DFT results

ordered Sr0.5Ca0.5MgSn (P3m1) by r²SCAN + spin-orbit coupling (remark: The undoped crystal's own electrons and holes change the coefficient by 10 μV/K or more up to 10²⁰ per cm³ at 300 K, up to 10²⁰ at 600 K and up to 10²⁰ at 900 K, and the second set's often at heavier doping and lower temperature too. Those values, of which some even have their sign reversed, hang on the overlap, and on giving electrons and holes the same relaxation time. r2SCAN can close a real gap. HSE06 gives these bands no gap) => a-axis Seebeck coefficient α_a (undoped, T = 300 K) -40 μV/K, a-axis Seebeck coefficient α_a (undoped, T = 600 K) -67 μV/K, a-axis Seebeck coefficient α_a (undoped, T = 900 K) -82 μV/K, intrinsic S_cc(300 K) 11 μV/K, intrinsic S_cc(600 K) 23 μV/K, intrinsic S_cc(900 K) 33 μV/K